LaGeBO<sub>5</sub> stillwellite (space group P3<sub>1</sub>) by r2SCAN => formation energy -2.8 eV atom⁻¹
Th<sub>4</sub>Pd<sub>15</sub>Zn intermetallic (space group P4/mmm) by r2SCAN => formation energy -0.8 eV atom⁻¹
Gd<sub>4</sub>C<sub>2</sub>I<sub>5</sub> (space group C2/m) by r²SCAN+rVV10 => formation energy -1.3 eV atom⁻¹
BaLa2MnO5 (space group P4/mbm) by r2SCAN => formation energy -3.0 eV atom⁻¹
TaWRe<sub>2</sub> intermetallic (space group Fm-3m) by r2SCAN => formation energy -0.2 eV atom⁻¹
potassium copper tantalum selenide K<sub>2</sub>CuTaSe<sub>4</sub> (space group Fddd) by r2SCAN => formation energy -1.1 eV atom⁻¹
Ca<sub>2</sub>Mg<sub>12</sub>Pt<sub>7</sub> intermetallic (space group P-6) by r2SCAN => formation energy -0.8 eV atom⁻¹
HfGeSe (space group P4/nmm) by PBEsol => formation energy -1.0 eV atom⁻¹
CuScTeS (space group P3m1) by r²SCAN+rVV10 => formation energy -1.2 eV atom⁻¹
TeSO<sub>4</sub> (space group Cc) by HSE06 => formation energy -1.0 eV atom⁻¹
Sr<sub>3</sub>AlSbO<sub>7</sub> (space group I4mm) by r2SCAN => formation energy -2.8 eV atom⁻¹
calcium cobalt oxide Ca<sub>4</sub>Co<sub>3</sub>O<sub>10</sub> (space group P2<sub>1</sub>/c) by r2SCAN => formation energy -2.2 eV atom⁻¹
lithium titanium phosphide Li<sub>5</sub>TiP<sub>3</sub> (space group P2<sub>1</sub>/c) by HSE06 => formation energy -0.9 eV atom⁻¹
titanium nitride Ti<sub>4</sub>N<sub>5</sub> (space group I4/m) by r2SCAN => formation energy -1.7 eV atom⁻¹
Sb<sub>2</sub>OSe<sub>2</sub> (space group P4/nmm) by r²SCAN+rVV10 => formation energy -0.6 eV atom⁻¹
GaB<sub>31</sub>N<sub>32</sub> (space group Imm2) by HSE06+D3 => formation energy -1.3 eV atom⁻¹
cadmium indium tin nitride CdIn<sub>2</sub>SnN<sub>4</sub> (space group I-42m) by r2SCAN => formation energy 0.0 eV atom⁻¹
magnesium titanium oxide Mg<sub>2</sub>Ti<sub>3</sub>O<sub>8</sub> (space group P6<sub>3</sub>mc) by r²SCAN+rVV10 => formation energy -3.3 eV atom⁻¹
lead titanium tungsten oxide Pb<sub>27</sub>Ti<sub>2</sub>WO<sub>33</sub> (space group P1) by r²SCAN+rVV10 => formation energy -1.5 eV atom⁻¹
lutetium yttrium bismuth oxide Lu<sub>8</sub>Y<sub>7</sub>BiO<sub>24</sub> (space group P-3m1) by r²SCAN0 => formation energy -3.7 eV atom⁻¹
Hf<sub>5</sub>Sn<sub>2</sub> intermetallic (space group Cmcm) by r2SCAN => formation energy -0.3 eV atom⁻¹
In<sub>4</sub>Se<sub>3</sub>S<sub>2</sub> (space group P2<sub>1</sub>/m) by r²SCAN+rVV10 => formation energy -0.6 eV atom⁻¹
La<sub>6</sub>SbI<sub>8</sub> (space group R-3) by r²SCAN+rVV10 => formation energy -1.5 eV atom⁻¹
keatite (SiO<sub>2</sub>) by r2SCAN => formation energy -3.0 eV atom⁻¹ [lab value: SiO2 (low quartz (α-quartz), P3121): formation enthalpy -910.9 kJ/mol (298 K)]